Simulation summary

compound, case, functional, remark, result
"Mg-doped, O-deficient Pca2_1 HfO2 with Mg on 3.12% of cation sites and O vacancies on 1.56% (charge-compensating) plus 1.56% (uncompensated) of the O sites", "zero external stress, single Hf31MgO62 SQS cell, lowest-lying free (unconstrained) switching path found, 32-f.u. cell", HSE06 on r²SCAN+rVV10 geometries, -, computed E_g (at the transition state) 2.8 eV
8-formula-unit perovskite BaTiO3 cell containing 2 K substituted for Ba and 1 vacant O site, "energetically most favorable arrangement found, stress-free monoclinic cell (Cm)", HSE06 on r²SCAN+rVV10 geometries, not checked against measurements, computed E_g 3.7 eV
Sc-doped monoclinic ZrO2 (P21/c) with Sc on 12.5% of cation sites and charge-compensating vacancies on 3.12% of O sites, "polar-phase (001) in-plane lattice, ε_∥ = -2%, this phase in its lowest-energy epitaxial orientation, single quasirandom Zr28Sc4O62 supercell", LDA, not checked against measurements, computed E_g (counting any defect levels) 3.5 eV
"Hf0.25Zr0.75O2:Ga (Pca2₁, 12.5% cation-site substitution, 3.12% of O sites vacant for charge balance)", "zero external stress, single Zr21Hf7Ga4O62 SQS cell, lowest-lying free (unconstrained) switching path found, 32-f.u. cell", HSE06 on r²SCAN+rVV10 geometries, the polar phase is strongly distorted, computed E_g (at the transition state) 5.1 eV
wurtzite AlN with Ca on 16.7% of the cation sites and Zr on 16.7% of the cation sites, "(0001) film at +2% biaxial strain, one quasi-random Al32Ca8Zr8N48 cell, uniform polarization reversal through the layered hexagonal structure", HSE06 on r²SCAN+rVV10 geometries, -, computed E_g (at the transition state) 1.6 eV
two GaSe-type GaTe layers stacked antiparallel in the AbbA BaaB sequence, "stacking written from the bottom layer up, anion sites capitalized", rev-vdW-DF2, not checked against measurements, computed E_g 0.8 eV
"layered hexagonal ZnO doped with 4.17 cat% Co, held flat", "zero external stress, random alloy modelled by one Zn46Co2O48 SQS", HSE06 on r²SCAN+rVV10 geometries, this method missed its lab check, computed E_g (counting any defect levels) 2.1 eV
"zinc and molybdenum co-doped ZrO2, antipolar orthorhombic phase (Pbca), at 3.12% and 3.12% of cation sites, respectively", "zero external stress, random alloy modelled by one Zr30ZnMoO64 SQS", LDA, not checked against measurements, computed E_g (counting any defect levels) 1.8 eV
"Sr-substituted Pbca Hf0.75Zr0.25O2 (antipolar orthorhombic), Sr/(all cations) = 6.25%, compensating O vacancy site fraction = 3.12%", "zero external stress, random alloy modelled by one Hf23Zr7Sr2O62 SQS", PBEsol, not checked against measurements, computed E_g (counting any defect levels) 3.9 eV
polar orthorhombic HfO2 (space group Pca2_1) with 6.25% of the cations replaced by Al and 6.25% by Ta, "(001) layer under equibiaxial strain of -2%, one Hf28Al2Ta2O64 special quasi-random cell, domain-wall-free switching through Pbcm with oxygen displaced across the cation layers", HSE06 on r²SCAN+rVV10 geometries, -, computed E_g (at the transition state) 5.2 eV
"ZrO2:Ho (Pca2₁, 12.5% cation-site substitution, 3.12% of O sites vacant for charge balance)", "zero external stress, random alloy modelled by one Zr28Ho4O62 SQS", r2SCAN, not checked against measurements; a more distorted form of the stress-free polar phase is lower; 4f levels left out, computed E_g (counting any defect levels) 3.9 eV
"polar o-phase HfO2 (Pca21, No. 29) with Se at an anion-site fraction of 3.12%", Hf32O62Se2 cell at its equilibrium lattice parameters, HSE06, not checked against measurements, computed E_g (counting any defect levels) 3.6 eV
polar orthorhombic (Pca21) Hf0.5Zr0.5O2 with Ta on 12.5% of the cation sites and N on 6.25% of the anion sites, "zero external stress, single Hf14Zr14Ta4O60N4 SQS cell, lowest-lying free (unconstrained) switching path found, 32-f.u. cell", HSE06 on r²SCAN+rVV10 geometries, -, computed E_g (at the transition state) 4.3 eV
zinc blende ZnO co-doped with 16.7% Li and 16.7% Ga on the cation sites, "zero external stress, random alloy modelled by one Zn32Li8Ga8O48 SQS", HSE06 on r²SCAN+rVV10 geometries, this method missed its lab check, computed E_g (counting any defect levels) 2.7 eV
polar orthorhombic ZrO2 (space group Pca2_1) with 3.12% of the cations replaced by Y and 3.12% by V, "zero external stress, single Zr30YVO64 SQS cell, lowest-lying free (unconstrained) switching path found, 32-f.u. cell", HSE06 on r²SCAN+rVV10 geometries, -, computed E_g (at the transition state) 3.7 eV
Ruddlesden-Popper phase Ba4Ti3O10, "(001) film, +2% biaxial strain, Fmm2", DD-PBE0 on r²SCAN+rVV10 geometries, not checked against measurements, computed E_g 4.2 eV
"HfO2:Ce (Pca2₁, Ce on 12.5% of cation sites)", "(111) layer under equibiaxial strain of -2%, one Hf28Ce4O64 special quasi-random cell, domain-wall-free switching through Pbcm with oxygen displaced across the cation layers", HSE06 on r²SCAN+rVV10 geometries, -, computed E_g (at the transition state) 3.9 eV
monolayer SnS2 on a polar monolayer of α-In2Se3-type Ga2Se3, "1×1 on 1×1 cells, the polar layer strained to fit, the polar layer's dipole towards SnS2, which lies on its fourfold side", r²SCAN+rVV10, "not checked against measurements; rough, as the gap is nearly or fully closed; a negative gap means that bands overlap", computed E_g 0.0 eV
"α-In2Se3-type AlGaSe2Te monolayer, atomic planes Se/Al/Te/Ga/Se from bottom to top", "reversed form, fourfold metal above, in the cell of the polar form with fourfold metal below", HSE06 on r²SCAN+rVV10 geometries, not checked against measurements; the polar form is unstable, computed E_g 0.7 eV
anatase cell of 16 TiO2 units in which lanthanum replaces 1 of the titanium atoms and chlorine replaces 1 of the oxygen atoms, "relaxed to zero stress, lowest-energy configuration sampled, SG P1", HSE06 on r²SCAN+rVV10 geometries, not checked against measurements, computed E_g 3.8 eV
a bilayer of GaSe-type GaInTe2 (Te-Ga-In-Te from the bottom) on GaSe-type GaInTe2 (Te-In-Ga-Te from the bottom) in AbbA BccB stacking, "sites lettered from the bottom, anions in capitals", HSE06 on r²SCAN+rVV10 geometries, not checked against measurements, computed E_g 1.5 eV
polar orthorhombic (Pca21) ZrO2 with Y on 3.12% of the cation sites and Cl on 1.56% of the anion sites, "stress-free, one quasi-random Zr31YO63Cl cell", PBEsol, not checked against measurements, computed E_g (counting any defect levels) 3.7 eV
"(In, Y) co-doped layered hexagonal AlN with 4.17% In and 4.17% Y on the cation sites, layers held flat", "zero external stress, random alloy modelled by one Al44In2Y2N48 SQS", LDA, the same calculation in HSE06 missed its lab check, computed E_g (counting any defect levels) 2.9 eV
"sodium and indium co-doped ZnO, rocksalt phase, at 16.7% and 16.7% of the cation sites, respectively", "zero external stress, random alloy modelled by one Zn32Na8In8O48 SQS", r2SCAN, the same calculation in HSE06 missed its lab check, computed E_g (counting any defect levels) 1.5 eV
antipolar orthorhombic (Pbca) HfO2 with N on 3.12% of the anion sites and compensating vacancies on 1.56% of the O sites, "clamped to the polar phase's (111) plane at -2% biaxial strain, in its own lowest orientation, Hf32O61N2 cell", HSE06 on r²SCAN+rVV10 geometries, not checked against measurements, computed E_g (counting any defect levels) 4.6 eV
"Mg and Ti co-doped wurtzite GaN (16.7% and 16.7% of cation sites, respectively)", "(0001) epitaxial film, +2% biaxial strain, alloy modeled by one Ga32Mg8Ti8N48 SQS", r²SCAN+rVV10, the same calculation in HSE06 missed its lab check, computed E_g (counting any defect levels) 1.9 eV
Ruddlesden-Popper phase Ca4Zr3O10, "(001) film at +2% biaxial strain, space group Pc", DD-PBE0 on r²SCAN+rVV10 geometries, not checked against measurements; the Ruddlesden-Popper cell can't hold tilts that may lower it, computed E_g 6.0 eV
Hf0.5Zr0.5O2 in the centrosymmetric orthorhombic Pbcn structure with aluminum substituting for 3.12% of the cations and hydrogen for 1.56% of the anions, "zero external stress, random alloy modelled by one Zr16Hf15AlO63H SQS", HSE06 on r²SCAN+rVV10 geometries, not checked against measurements, computed E_g (counting any defect levels) 5.9 eV
wurtzite Al0.75Sc0.25N co-doped with 4.17% C and 4.17% O on the anion sublattice, "zero external stress, random alloy modelled by one Al36Sc12C2N44O2 SQS", HSE06 on r²SCAN+rVV10 geometries, this method missed its lab check, computed E_g (counting any defect levels) 3.7 eV
La-substituted wurtzite ZnO (cation-site fraction 4.17%) with compensating cation vacancies (cation-site fraction 2.08%), "zero external stress, random alloy modelled by one Zn45La2O48 SQS", HSE06 on r²SCAN+rVV10 geometries, this method missed its lab check, computed E_g (counting any defect levels) 2.7 eV
polar orthorhombic (Pca21) ZrO2 with Ti on 12.5% of the cation sites, "clamped to the polar phase's (111) plane at +2% biaxial strain, in its own lowest orientation, one quasi-random Zr28Ti4O64 cell", r²SCAN+rVV10, not checked against measurements; the best-oriented polar phase is strongly distorted, computed E_g (counting any defect levels) 3.5 eV
"P42/nmc tetragonal ZrO2, Tb on 18.8% of cation sites, compensating O vacancies on 4.69% of O sites", "zero external stress, random alloy modelled by one Zr26Tb6O61 SQS", r2SCAN, not checked against measurements; the tetragonal cell has distorted in this method; nearer to cubic than to tetragonal; 4f levels left out, computed E_g (counting any defect levels) 4.3 eV